DFT results

At the r2SCAN level, Co solute at the Σ9 (111)/(-1-15)[1-10] asymmetric tilt GB in fcc Cu (solute replacing Cu at 3.4 Å from the GB plane, coverage of 1 atom per 1.00 nm²) (remark: this method missed its lab check) shows a solute segregation energy, referenced to a substitutional site in bulk Cu (negative values favour segregation) of -0.01 eV.